formula & space group & functional & second-order elastic constant C$_{44}$ [GPa] & polycrystalline Poisson's ratio ν (Hill average) \\
\hline
Hf$_2$SeTe$_3$ & P$\bar{3}$m1, #164 & r²SCAN+D3(BJ) & 11.34 & 0.206 \\